crystal & symmetry & case & theory & remark & result \\
\hline
rhombohedral Al₄NiCo₂ & R3m, rhombohedral & (11-20) surface, slab thickness = 6.8 Å & HSE06 & doubtful: it includes the strain energy of another functional's geometry & specific surface energy 1.55 J/m^2 \\
NbSe2IBr & P-1 & sheet, 2 layers & r2SCAN-L & - & ionization potential 5.24 eV \\
LaYGe3 & Cmcm & (001) surface, 4.0 Å film & r2SCAN & - & specific surface energy 0.95 J/m^2 \\
tetragonal Sn₂AgPd₉ & P4/mmm, tetragonal & neutral C in an interstitial position, 24-atom supercell, referenced to the pure elements & optPBE-vdW & doubtful: it includes the strain energy of another functional's geometry & E_f 1.78 eV \\
Sc6RhAs2 & P31m & Ti substituting for Sc (12-fold site), 1 in 18 & AM05 & - & density of states within about 0.4 eV of the Fermi energy 1.129 states/eV per atom \\
cubic ReSeTe & F-43m, cubic & - & HSE03+SOC & - & theoretical direct gap Eg,dir 0.727 eV \\
monoclinic Ti₂Hf₂Sr₄O₁₁ & Pm, monoclinic & - & r2SCAN & - & volume 13.5 A^3/atom \\
tetragonal NiRbC₂N₂Br & I4/mmm, tetragonal & - & r2SCAN & - & largest local magnetic moment (spin contribution) 1.616 μB \\